First-principles data

## Al_W in a-W₂N, site-averaged
r2SCAN results
remark: not checked against measurements; a learned potential made the glass; some hops don't start from their lowest state; sites were chosen for an easy hop of the host's atom
vacancy binding energy, E_b, with a neighbouring W vacancy (positive if attractive): -0.03 eV

## Sb_W in a-W₂N, site-averaged
PBEsol on r²SCAN geometries results
remark: not checked against measurements; a learned potential made the glass; sites were chosen for an easy hop of the host's atom
vacancy binding energy, E_b, with a neighbouring W vacancy (positive if attractive): 0.69 eV